Calculated properties

Fe2Pd3Ni3 in Pmmm ((001) plane strained biaxially by -2%) was studied in LDA, where its calculated band gap equals 0.00 eV. Cs2PdIClBr2 in Pm was studied in HSE06, where its calculated band gap equals 2.58 eV. B8P6SbAs in Amm2 (-3.6% strain applied along the [001] axis) was studied in PBEsol, where its calculated band gap equals 0.49 eV. Within optB86b-vdW, Ba2PbGeO6 in P4/mmm is found to have a calculated band gap of 0.00 eV. Within HISS, Mo3Hg in Pm-3n is found to have a calculated band gap of 0.00 eV. joséite-B (Bi4Te2S) (at the lattice parameters of Sb4Te2S) was studied in vdW-DF3-opt2, where its calculated band gap equals 0.00 eV. CBrAs in R3m was studied in r2SCAN+D3(BJ), where its calculated band gap equals 3.08 eV. ordered Li0.5Na0.5BiS2 in P2/m was studied in DSH, where its calculated band gap equals 2.19 eV.